Calculated properties

Compound  Symmetry  Functional  Bulk modulus K [GPa]
Ru8Ga  I4/mmm, #139  MACE-MPA-0 (machine-learned potential)  247
Y2Sc2BiS3  Cmmm, #65  PET-MAD-S 1.6 (machine-learned potential)  85
Sc4CoPd2Zn  R-3m, #166  r2SCAN  110
Zr3Ti3CoSeS  P-6, #174  PBEsol  150
silver arsenate  C2/c, #15  SevenNet-0 (machine-learned potential)  55
SrLaRu2Si2  P4mm, #99  HSE06  44
MnPd2Pt9  P4/mmm  r2SCAN  242
BaNb3O8  C2/m, #12  PET-OMat-S (machine-learned potential)  46